DFT results

We ran DFT (r2SCAN) on Al1 Co2 Ta2 (P4/mbm) (under biaxial strain of -1.5% in the (001) plane) and found that its strain component in the direction normal to (001) is 1.716 %.

When Sc3TaCo4 (P4/mmm) (-2% biaxial strain in the (001) plane) is calculated with DFT (r2SCAN), the strain component in the direction normal to (001) is 2.479 %.